Computed values

Yb-doped polar orthorhombic ZrO2 (Pca2₁) with Yb on 18.8% of cation sites and charge-compensating vacancies on 4.69% of O sites, stress-free, one quasi-random Zr26Yb6O61 cell, single domain, axis 1 the long one and 3 along the polarization as counted from fluorite by r2SCAN+rVV10 (remark: not checked against measurements; the polar phase is strongly distorted) -> elastic stiffness coefficient c11 (Voigt notation) 324 GPa, elastic stiffness coefficient c22 (Voigt notation) 395 GPa, elastic stiffness coefficient c33 (Voigt notation) 374 GPa, elastic stiffness coefficient c23 (Voigt notation) 131 GPa, elastic stiffness coefficient c13 (Voigt notation) 93 GPa, elastic stiffness coefficient c12 (Voigt notation) 130 GPa
lutetium-doped wurtzite GaN (33.3% of cation sites), (0001) film at -3% biaxial strain, one quasi-random Ga32Lu16N48 cell, single domain by DFT (PBEsol) (remark: not checked against measurements) -> elastic stiffness coefficient c11 (Voigt notation) 266 GPa, elastic stiffness coefficient c12 (Voigt notation) 145 GPa, elastic stiffness coefficient c13 (Voigt notation) 124 GPa, elastic stiffness coefficient c33 (Voigt notation) 271 GPa, elastic stiffness coefficient c44 (Voigt notation) 49 GPa
calcium-doped wurtzite ZnO (25% of cation sites), (0001) film at +1% biaxial strain, one quasi-random Zn36Ca12O48 cell, single domain by DFT-LDA (remark: not checked against measurements) -> elastic stiffness coefficient c11 (Voigt notation) 183 GPa, elastic stiffness coefficient c12 (Voigt notation) 120 GPa, elastic stiffness coefficient c13 (Voigt notation) 105 GPa, elastic stiffness coefficient c33 (Voigt notation) 137 GPa, elastic stiffness coefficient c44 (Voigt notation) 38 GPa
Ni-doped polar orthorhombic ZrO2 (Pca2₁) with Ni on 3.12% of cation sites and charge-compensating vacancies on 1.56% of O sites, stress-free, one quasi-random Zr31NiO63 cell, single domain, axis 1 the long one and 3 along the polarization as counted from fluorite by DFT (PBEsol) (remark: not checked against measurements) -> elastic stiffness coefficient c11 (Voigt notation) 344 GPa, elastic stiffness coefficient c22 (Voigt notation) 360 GPa, elastic stiffness coefficient c33 (Voigt notation) 357 GPa, elastic stiffness coefficient c23 (Voigt notation) 125 GPa, elastic stiffness coefficient c13 (Voigt notation) 111 GPa, elastic stiffness coefficient c12 (Voigt notation) 139 GPa